r2SCAN with HSE06 band edges gives Mg$_{3}$Ta in contact with a-HfSiO$_{4}$ (remark: a learned potential made the glass; doubtful) a hole barrier of 5.13 eV. r2SCAN+rVV10 gives tetragonal InGaAs$_{2}$(100) [zincblende (110)]/tetragonal germanium dioxide (110) a work of separation of 1.17 J/m², a shortest distance across of 1.94 Å and an interface dipole of -1.26 eV. r2SCAN meta-GGA gives ZnCN2 (I-42d) a bulk modulus of 79 GPa. r2SCAN+rVV10 predicts that Ti$_{5}$CuBi$_{3}$ (P6$_{3}$/mcm, #193) has a shear modulus of 66 GPa and a Young's modulus of 166 GPa. r2SCAN+rVV10 predicts that tetragonal Ba$_{2}$ZrO$_{4}$(001)/tetragonal barium titanate (100) has a work of separation of 2.93 J/m², a shortest distance across of 1.96 Å and an interface dipole of -3.40 eV. r2SCAN with HSE06 band edges gives ZrSi2 on Si(110), with segregated Se (remark: this method failed a lab check: a barrier's change on adding atoms) an electron barrier of 0.474 eV and a hole barrier of 0.645 eV. a dielectric-dependent hybrid + spin-orbit coupling gives the junction between Sr$_{0.5}$Pb$_{0.5}$Hf$_{0.5}$Sn$_{0.5}$O$_{3}$ and LaAl$_{x}$Lu$_{1-x}$O$_{3}$ (x = 0.25) grown on Sr$_{0.5}$Pb$_{0.5}$Hf$_{0.5}$Sn$_{0.5}$O$_{3}$(001) a calculated first layer's gap of 4.53 eV and a calculated second layer's gap of 6.37 eV. r2SCAN+rVV10 gives a vertical hafnium nitride bromide/SnSb$_{2}$Te$_{4}$ heterostructure of monolayers a binding energy of 13.8 meV/Å², a spacing of 3.59 Å and an interface dipole of -0.0669 eV.